DFT results

Compound & Symmetry & System & Method & Remark & Energy of formation [eV] \\
\hline
cubic Rb3CrH6 & No. 225 & neutral V(Rb) (12-fold site), 40-atom simulation cell, with respect to the elemental phases & hybrid DFT (HSE06) & doubtful: it includes the strain energy of another functional's geometry & 3.56 \\